Crystal & System & Theory & Remark & O 1s XPS binding energy shift vs. the mean over O atoms in the defect-free film [eV] \\
\hline
amorphous InGaZnO4 with a low mass density of 4.75 g cm⁻³ & O atom (neighbours Zn at 1.86 Å (which has 4 O), In at 2.11 Å (5 O), In at 2.17 Å (3 O); 2.92 Å from the defect) at an O vacancy holding one H (charge -1; as H on metal; the missing O was bonded to 2 In, 1 Ga and 1 Zn; nearest metals Zn at 2.1 Å, Ga at 2.2 Å, In at 2.6 Å, Ga at 3.2 Å and In at 3.2 Å) & LAK ΔSCF on r2SCAN geometries & not checked against measurements; a learned potential made the glass; it may ionize in a larger cell; metals trap two of the electrons, and in HSE06 such forms are almost never as stable as charge +1; includes a lasting rearrangement of the glass; without the cell's charged background, about 0.2 eV higher per unit of positive charge & -1.40 \\